Simulation summary

In experiments on Mg0.5Zn0.5O (alloy), the band gap is 4.5 eV (film).
Task: estimate the GGA-PBEsol result for tetragonal MgO2Zn in #123 (+0.5% uniaxial strain along [110]).
Answer: calculated bandgap energy 1.56 eV

Q: What does DFT-LDA give for monoclinic Br4Cl2GeRb2 in #12 (remark: doubtful: it includes the strain energy of another functional's geometry)?
A: The formation enthalpy is -1.46 eV per atom.